{"compound": "CaPt6Ga4 intermetallic", "space_group": "P-6m2", "method": "r²SCAN", "formation energy [eV per atom]": -0.81}